Compound & Symmetry & System & Method & Remark & Surface energy [J/m²] \\
\hline
ZrVGe(001) surface & I4/mmm & film thickness 7.2 Å & vdW-DF-C09 & doubtful: it includes the strain energy of another functional's geometry & 2.1 \\
Ti2Mn3Si & P63/mmc & (10-10) surface, 4.1 Å film & PET-OMat-S (machine-learned potential) & - & 2.6 \\
CsKZn$_{2}$As$_{2}$(11$\bar{2}$0) surface & P$\bar{3}$m1 & film thickness 8.4 Å & DFT-HSE06 & - & 0.4 \\
Ag$_{5}$In$_{4}$(010) surface & P$\bar{1}$ & film thickness 9.1 Å & DFT-PBEsol & - & 0.8 \\